First-principles data

With GGA-PBE, we obtain for cristobalite-type AsBO4 (remark: doubtful) a hole mass (harmonic mean over directions) of 3.982 m_e.

Calculations on GeS2 (I-42d) (lattice parameters set to GeSe2 values) with GGA-PBE yield a hole mass (harmonic mean over directions) of 2.089 m_e.

Calculations on Li2NaP (Fm-3m) with LDA yield a hole mass (harmonic mean over directions) of 0.353 m_e, a shear modulus (Hill average) of 33.14 GPa, a Young's modulus (Hill average) of 79.63 GPa, an elastic constant C11 of 79.87 GPa and an elastic constant C12 of 26.74 GPa.

With LDA, we obtain for ordered Sc0.5Al0.5N (R3m) (uniaxial [1-100] strain of +1.6%) a hole mass (harmonic mean over directions) of 2.086 m_e.

With GGA-PBEsol, we obtain for MgO3Zn2 (I-4m2) a hole mass (harmonic mean over directions) of 0.686 m_e, a shear modulus (Hill average) of 41.07 GPa, a Young's modulus (Hill average) of 112.0 GPa, an elastic constant C11 of 215.1 GPa and an elastic constant C12 of 76.82 GPa.

With LDA, we obtain for 1T-S2Sn (+0.75% isotropic strain within the (0001) plane) a hole mass (harmonic mean over directions) of 0.581 m_e, an energy relative to the unstrained cell of 1.134 meV/atom and a mean in-plane stress, positive in tension of 1.107 GPa.

Experiment gives unstrained OZn (P63mc) a hole mass of 0.59 m_e (overall value). Calculations on wurtzite OZn (-1% isotropic strain within the (0001) plane) with GGA-PBE yield a hole mass (harmonic mean over directions) of 0.402 m_e, an energy relative to the unstrained cell of 1.744 meV/atom and a mean in-plane stress, positive in tension of -2.209 GPa.

With GLLB-SC, we obtain for rock-salt CsF (Fm-3m) (at 4 GPa) a hole mass (harmonic mean over directions) of 1.111 m_e.